Computed values

Crystal  Method  Remark  Result
Ni3Ga on a-Al2O3  r²SCAN with HSE06 band edges  a learned potential made the glass; doubtful  p-type Schottky barrier 4.115 eV
Ti-terminated Ti2AlC (0001) (211 MAX type) covered by Ba (110)  r²SCAN+rVV10  -  W_sep 1.85 J/m²; adhesion work (no more than twice the surface energy of the metal) 0.80 J/m²; wetting angle θ 0 deg; interfacial separation 3.06 Å
GaAs1−xPx (x = 0.0625)/AlAs interface on GaAs0.9375P0.0625(001)  HSE06 + spin-orbit coupling  -  ΔEc (AlAs relative to GaAs0.9375P0.0625) 0.016 eV; ΔEv (GaAs0.9375P0.0625 relative to AlAs) 0.551 eV; calculated energy gap of GaAs0.9375P0.0625 1.385 eV; calculated energy gap of AlAs 1.952 eV
I-43d Bi4Ge3O12(100) on F-43m BP(100)  r²SCAN+rVV10 with HSE06 band edges  -  ΔEv (Bi4Ge3O12 relative to BP) -2.66 eV